| Formula | Symmetry | Case | Theory | Remark | Electron effective mass [m_0] | lab value |
|---|---|---|---|---|---|---|
| potassium calcium lead chloride (K₂CaPbCl₆) | No. 225 | - | DFT (PBEsol) | - | 0.68 | - |
| tetragonal BaTiO3 | P4mm | - | rev-vdW-DF2 | - | 0.61 | electron mass = 6.5 m_e (n-type) |
| 9R-BaO₃Si | - | biaxially strained by +0.75% in the (0001) plane | DFT (PBEsol) | - | 0.41 | - |
| ordered In₀.₈₇₅Ga₀.₁₂₅Se₀.₅S₀.₅ | No. 156 | +1.5% [0001] uniaxial strain, lateral dimensions fixed | rev-vdW-DF2 | - | 0.12 | - |
| tetragonal scheelite BiO₄V | No. 88 | - | HSE06 hybrid DFT | - | 1.07 | - |
| Br₆NO₂P | No. 12 | - | r²SCAN+D3(BJ) | doubtful | 7.00 | - |
| cubic perovskite O₃SiSr | - | - | DFT-LDA | - | 0.33 | - |
| AsRuS | No. 4 | lattice fixed to that of RuAsSe | HSE06 hybrid DFT | doubtful | 2.46 | - |
| KP3O8 | C2/m | - | TPSS | - | 0.75 | - |
| ordered InTa₀.₅Nb₀.₅O₄ | No. 3 | - | DFT (PBEsol) | - | 1.16 | - |
| TeSe3O | P1 | - | TASK | - | 1.09 | - |
| C6H3I3 | P212121 | at 6 GPa | r²SCAN+D3(BJ) | doubtful: two programs disagree under rVV10 | 1.02 | - |
| ordered Zr₀.₇₅Ti₀.₂₅S₂ | No. 166 | - | rev-vdW-DF2 | - | 0.49 | - |
| strontium bismuth niobium oxide (Sr₂BiNbO₆) | No. 12 | - | DFT (PBEsol) | - | 0.47 | - |
| AlGaMgS₃Se | No. 8 | - | DFT (PBEsol) | - | 0.29 | - |
| Pb₅S₃SnTe₃ | No. 156 | +2.4% uniaxial strain parallel to [0001] | r2SCAN meta-GGA | - | 0.19 | - |